Computed values

We ran an estimate of Ce³⁺'s light (r2SCAN+U ΔSCF and a learned potential's force constants, scaled to measurement) on calcium thioaluminate (Pnma, #62) and found that its predicted energy of the 5d–4f luminescence of Ce³⁺ is 2.62 eV.
When AgRe8Te8Se8Cl31 (P1) is calculated with HSE06+D3, the volume is 26.1 Å3/atom.
We ran r²SCAN on the (104) facet of Ti-Nb-Al compound TiNbAl2 (Amm2, #38) and found that its surface energy γ is 2.07 J m-2.
We ran r2SCAN+U on Li2Mg9HfW4O24 (R3, #146) and found that its bulk modulus K is 148 GPa.
When TlHgGe2O7 (Imma, #74) is calculated with r²SCAN, the volume is 11.2 Å3/atom.
When Mg3Hf4NbN8 (magnesium hafnium niobium nitride) (P-4m2, #115) is calculated with r²SCAN, the ΔEf is -1.66 eV/atom.
When V(Ba)[0] in BaIrGe3 (barium iridium germanide) (P4/nmm, #129) (at the Ba-rich extreme) is calculated with r²SCAN, the defect formation energy is 3.56 eV.
We ran r²SCAN on MgBeSi2N4 (I-4) and found that its calculated band gap is 3.86 eV.
When Al4BiSb3 (P-43m) is calculated with r2SCAN+rVV10, the magnetic moment per atom is 0.00 μB per atom.
We ran r²SCAN on the (01-12) facet of TaMo5HTe6I2 (P31, #144) and found that its surface energy γ is 0.32 J m-2.
When LiTi2N3 (Fddd) is calculated with r²SCAN, the shear elastic modulus is 154 GPa and the elastic modulus (E) is 366 GPa.
When Mg2HfTe4 (Cmmm) is calculated with r2SCAN+rVV10, the density is 6.01 g cm⁻³, the energy relative to competing phases is 57 meV atom⁻¹ and the cohesion energy is 3.85 eV/atom.
When the (101) facet of LaB2C2 (P4/mbm, #127) is calculated with r²SCAN, the work function φ is 2.58 eV.
When Na2BaLa2Ti4O13 (I4/mmm, #139) is calculated with HSE, the calculated band gap is 3.44 eV.
When the (023) facet of GaCr2O5 (gallium chromium oxide) (Cmcm, #63) is calculated with r2SCAN+rVV10, the surface energy γ is 1.20 J m-2.
We ran the study of adsorption in HSE06+D4 (starting from r2SCAN's structures) on the (100) facet of lutetium molybdate (Pbcn, #60) and found that its adsorption energy E_ads of OH calculated using HSE06 with the D4 dispersion correction is 2.09 eV.